Calculated properties

Co3CuAl6 (P3m1)
functional: MACE-MPA-0 (machine-learned potential)
remark: without LO-TO splitting
top optical phonon: 345 cm⁻¹

ordered GeS₀.₂Te₀.₈ (Imm2)
functional: MACE-MPA-0 (machine-learned potential)
remark: without LO-TO splitting
top optical phonon: 206 cm⁻¹

Sc₃O (R-3c)
functional: SevenNet-l3i5 (machine-learned potential)
remark: without LO-TO splitting
top optical phonon: 366 cm⁻¹

Al5Ga3N4As4 (Cm)
functional: PBEsol
remark: without LO-TO splitting
top optical phonon: 607 cm⁻¹

TaPd₅Si (P4/mmm)
functional: PET-OMat-S (machine-learned potential)
remark: without LO-TO splitting
top optical phonon: 328 cm⁻¹

Ti₆InBi (Pm-3)
functional: PBEsol
remark: without LO-TO splitting
top optical phonon: 308 cm⁻¹

Pb₃HgTe₄ (R-3m)
functional: PBEsol
remark: without LO-TO splitting
top optical phonon: 113 cm⁻¹

Ca₄PS₂Cl (I4/mmm)
functional: PBEsol
remark: without LO-TO splitting
top optical phonon: 308 cm⁻¹

TiSSe (I2₁2₁2₁), +2% axial strain along [010] at fixed cross-section
functional: PBEsol
remark: without LO-TO splitting
top optical phonon: 419 cm⁻¹

FePd2PtNi4 (Pmmm)
functional: PBEsol
remark: without LO-TO splitting
top optical phonon: 273 cm⁻¹

RhPtAl₂ (P4/mmm)
functional: vdW-DF
remark: without LO-TO splitting
top optical phonon: 296 cm⁻¹

WRe₃P₆Sb₂ (Cm)
functional: SevenNet-l3i5 (machine-learned potential)
remark: doubtful: it relaxed to a cell whose proportions differ from the given one's by over 8%; without LO-TO splitting
top optical phonon: 453 cm⁻¹